First-principles data

compound  system  functional  remark  total energy difference, heaped or upright configuration minus flat-lying configuration [eV]
Zn_5 on hydroxylated monoclinic HfO2(-111) (2.3 terminal, 2.3 bridging OH per nm²)  without surface reaction  r2SCAN+rVV10  this method missed its lab check; the flat form isn't level  -0.56